At the PBE+D3 level, fluorite CdF2 shows an aggregate shear modulus of 28.8 GPa, an orientation-averaged Young's modulus of 78.7 GPa, a ν_iso of 0.368, a c11 of 170 GPa, a c12 of 63.5 GPa and a c13 of 63.5 GPa. In the lab, it shows a shear modulus of 33 GPa, a Poisson's ratio of 0.36 (fluorite, 295 K, Hill average of single-crystal constants, ultrasonic pulse), a C11 of 184 GPa (cubic) and a C12 of 67 GPa (cubic).
At the r²SCAN0 level, Hf2SnC MAX phase in P6_3/mmc, No. 194 shows an aggregate shear modulus of 91.4 GPa, an orientation-averaged Young's modulus of 229 GPa, a ν_iso of 0.252, a c11 of 253 GPa, a c12 of 79.9 GPa and a c13 of 113 GPa. As measured, it has a Young's modulus of 237 GPa (211 MAX phase).
At the r²SCAN+U level, Co2SiO4 in Pnma shows an aggregate shear modulus of 64.9 GPa, an orientation-averaged Young's modulus of 170 GPa, a ν_iso of 0.311, a c11 of 201 GPa, a c12 of 102 GPa and a c13 of 105 GPa. In the lab, it shows a shear modulus of 62 GPa (olivine, single crystal, 298 K, Hill average of single-crystal constants, resonance) and a Poisson's ratio of 0.316 (olivine, single crystal, 298 K, Hill average of single-crystal constants, resonance).
According to rev-vdW-DF2, wurtzite CdSe has an aggregate shear modulus of 13.4 GPa, an orientation-averaged Young's modulus of 36.8 GPa, a ν_iso of 0.372, a c11 of 66.7 GPa, a c12 of 41.4 GPa and a c13 of 34.6 GPa. Measurements on it find a shear modulus of 15.3 GPa, a Young's modulus of 50 GPa, a Poisson's ratio of 0.37, a C11 of 70.46 GPa (hexagonal, single crystal, 298 K), a C12 of 45.2 GPa (hexagonal, point group 6mm, single crystal) and a C13 of 39.3 GPa (single crystal, 298 K).